Calculated properties

r2SCAN+rVV10 run on a free-standing (101) film of 5 cation layers cut from tetragonal (P42/nmc) HfO2, indexed on a 3.6 × 3.6 × 5.2 Å cell, 2×1 cell, bare (remark: not checked against measurements) finished: surface excess stress parallel to the cell edge of length 14.26 Å (positive values indicate tension) = 6.09 N/m, surface stress component perpendicular to the 14.26 Å axis (positive in tension) = 5.32 N/m, shear surface stress along the 14.26 Å cell edge (absolute value) = 0.01 N/m